Computed values

With r2SCAN+U, we obtain for potassium tetrafluoromanganate(III) [#14] a rms displacement along one axis at 0 K (K) of 0.062 Å, a rms displacement along one axis at 0 K (Mn) of 0.042 Å and a rms displacement along one axis at 0 K (F) of 0.069 Å.
Calculations on Rb2CrF6 [#225] with r2SCAN+U yield a rms displacement along one axis at 0 K (Rb) of 0.055 Å, a rms displacement along one axis at 0 K (Cr) of 0.047 Å and a rms displacement along one axis at 0 K (F) of 0.074 Å.
With r2SCAN meta-GGA, we obtain for CuAu-ordered GaAlAs2 a rms displacement along one axis at 0 K (Ga) of 0.043 Å, a rms displacement along one axis at 0 K (Al) of 0.051 Å and a rms displacement along one axis at 0 K (As) of 0.040 Å.
Calculations on Ru2Sb3P [#6] with r2SCAN meta-GGA yield a rms displacement along one axis at 0 K (Ru) of 0.032 Å, a rms displacement along one axis at 0 K (Sb) of 0.032 Å and a rms displacement along one axis at 0 K (P) of 0.045 Å.
Calculations on ZnInPS [#160] with r2SCAN meta-GGA yield a rms displacement along one axis at 0 K (Zn) of 0.050 Å, a rms displacement along one axis at 0 K (In) of 0.041 Å, a rms displacement along one axis at 0 K (P) of 0.049 Å and a rms displacement along one axis at 0 K (S) of 0.051 Å.
With r2SCAN meta-GGA, we obtain for Na2ReO3 [P63/mcm] a rms displacement along one axis at 0 K (Na) of 0.064 Å, a rms displacement along one axis at 0 K (Re) of 0.029 Å and a rms displacement along one axis at 0 K (O) of 0.060 Å.
Calculations on lanthanum chromium oxide [#167] with r2SCAN+U yield a rms displacement along one axis at 0 K (La) of 0.033 Å, a rms displacement along one axis at 0 K (Cr) of 0.034 Å and a rms displacement along one axis at 0 K (O) of 0.058 Å.
With r2SCAN meta-GGA, we obtain for Ca2PN3 [#64] a rms displacement along one axis at 0 K (Ca) of 0.046 Å, a rms displacement along one axis at 0 K (P) of 0.038 Å and a rms displacement along one axis at 0 K (N) of 0.055 Å.
Calculations on LiScS2 [R-3m] with r2SCAN meta-GGA yield a rms displacement along one axis at 0 K (Li) of 0.108 Å, a rms displacement along one axis at 0 K (Sc) of 0.047 Å and a rms displacement along one axis at 0 K (S) of 0.050 Å.
Calculations on BaAuS6 [P-1] with r2SCAN+rVV10 yield a rms displacement along one axis at 0 K (Ba) of 0.046 Å, a rms displacement along one axis at 0 K (Au) of 0.036 Å and a rms displacement along one axis at 0 K (S) of 0.058 Å.
With r2SCAN meta-GGA, we obtain for Cr5Ge3 [#140] a rms displacement along one axis at 0 K (Cr) of 0.048 Å and a rms displacement along one axis at 0 K (Ge) of 0.041 Å.
With r2SCAN+U, we obtain for YCrGeO5 [Pbam] a rms displacement along one axis at 0 K (Y) of 0.035 Å, a rms displacement along one axis at 0 K (Cr) of 0.035 Å, a rms displacement along one axis at 0 K (Ge) of 0.032 Å and a rms displacement along one axis at 0 K (O) of 0.053 Å.
Calculations on monoclinic scandium oxyfluoride with r2SCAN meta-GGA yield a rms displacement along one axis at 0 K (Sc) of 0.039 Å, a rms displacement along one axis at 0 K (O) of 0.052 Å and a rms displacement along one axis at 0 K (F) of 0.062 Å.
Calculations on Bi2AlCrO6 [#146] with r2SCAN+U yield a rms displacement along one axis at 0 K (Bi) of 0.031 Å, a rms displacement along one axis at 0 K (Al) of 0.043 Å, a rms displacement along one axis at 0 K (Cr) of 0.035 Å and a rms displacement along one axis at 0 K (O) of 0.055 Å.
Calculations on NiAlCrO4 [#76] with r2SCAN+U yield a rms displacement along one axis at 0 K (Ni) of 0.039 Å, a rms displacement along one axis at 0 K (Al) of 0.042 Å, a rms displacement along one axis at 0 K (Cr) of 0.035 Å and a rms displacement along one axis at 0 K (O) of 0.050 Å.
With r2SCAN meta-GGA, we obtain for KScHBP2O9 [P-1] a rms displacement along one axis at 0 K (K) of 0.063 Å, a rms displacement along one axis at 0 K (Sc) of 0.042 Å, a rms displacement along one axis at 0 K (H) of 0.155 Å, a rms displacement along one axis at 0 K (B) of 0.053 Å, a rms displacement along one axis at 0 K (P) of 0.040 Å and a rms displacement along one axis at 0 K (O) of 0.059 Å.
Calculations on InSiO3 [#162] with r2SCAN meta-GGA yield a rms displacement along one axis at 0 K (In) of 0.034 Å, a rms displacement along one axis at 0 K (Si) of 0.040 Å and a rms displacement along one axis at 0 K (O) of 0.050 Å.
Calculations on rhombohedral dysprosium oxyfluoride with r2SCAN meta-GGA yield a rms displacement along one axis at 0 K (Dy) of 0.029 Å, a rms displacement along one axis at 0 K (O) of 0.052 Å and a rms displacement along one axis at 0 K (F) of 0.058 Å.
With r2SCAN meta-GGA, we obtain for TiSn9O20 [#12] a rms displacement along one axis at 0 K (Ti) of 0.039 Å, a rms displacement along one axis at 0 K (Sn) of 0.029 Å and a rms displacement along one axis at 0 K (O) of 0.053 Å.
With r2SCAN+rVV10, we obtain for LiGaBr3 [#11] a rms displacement along one axis at 0 K (Li) of 0.119 Å, a rms displacement along one axis at 0 K (Ga) of 0.048 Å and a rms displacement along one axis at 0 K (Br) of 0.054 Å.
With r2SCAN+rVV10, we obtain for manganese phosphorus trisulfide [#12] a rms displacement along one axis at 0 K (Mn) of 0.053 Å, a rms displacement along one axis at 0 K (P) of 0.046 Å and a rms displacement along one axis at 0 K (S) of 0.054 Å.
Calculations on CoTeO4 [#14] with r2SCAN+U yield a rms displacement along one axis at 0 K (Co) of 0.040 Å, a rms displacement along one axis at 0 K (Te) of 0.027 Å and a rms displacement along one axis at 0 K (O) of 0.054 Å.
With r2SCAN meta-GGA, we obtain for Ca5SnS6 [C2/m] a rms displacement along one axis at 0 K (Ca) of 0.051 Å, a rms displacement along one axis at 0 K (Sn) of 0.043 Å and a rms displacement along one axis at 0 K (S) of 0.054 Å.
Calculations on Co2NbSn [Fm-3m] with r2SCAN meta-GGA yield a rms displacement along one axis at 0 K (Co) of 0.041 Å, a rms displacement along one axis at 0 K (Nb) of 0.034 Å and a rms displacement along one axis at 0 K (Sn) of 0.033 Å.